Compound	Space group	Theory	Remark	r²SCAN relative adsorption energy ΔΔE_ads(OH − OOH) [eV]
monoclinic Ca3Pt4Al7	C2/m	r²SCAN	−3.31 eV on another face	-3.685
hexagonal CaPd2Au3	P6/mmm	r²SCAN	-	-3.225